First-principles data

formula, symmetry, case, experimental value, functional, calculated Eg [eV]
BaY2S3, P-3m1, -, -, r2SCAN, 0.00
orthorhombic perovskite TiBaO₃, -, strained +0.75% in shear between [001] and [010], unstrained TiBaO3 (P4mm): band gap 3.3 eV, HISS, 4.43
In₃Zn₃Pt₂PdZr₃, Imm2, under 5 GPa, -, PBEsol, 0.00
GaLaCO, R3̄m, -, -, r²SCAN-L, 1.22
AlAuHf, P6₃/mmc, -, -, HSEsol, 0.00
Ag2GeSe2Te, Cmc21, -, -, r2SCAN, 0.41
Al₄Cu₅Ta, P4/mmm, using the TaRu₅Al₄ cell parameters, -, HSEsol, 0.00
ordered Sc₀.₇₅In₀.₂₅N, I4/mmm, under 3 GPa, -, HSE06, 1.59
Sc3Al2N5, I4/mmm, -, -, B3PW91, 1.74
BeMgZn2S4, P-42m, -0.5% biaxial strain in the (100) plane, -, HSE06, 4.13
ScCsS₂, P6₃/mmc, under 6 GPa, -, DD-r²SCANH, 2.95
La2BCl, R-3m, -, -, HSE03+SOC, 0.00
CaO₂, C2/c, "biaxial ε∥ = -4.5%, (001) plane", -, evGW@r²SCAN, 7.35
NbTaV, P3m1, -, -, r2SCAN, 0.00
ordered CdSe₀.₂₅Te₀.₇₅, P3m1, -, -, GW (G₀W₀@HSE06), 1.46
MgPb2S3, Immm, -, -, CAM-B3LYP, 3.62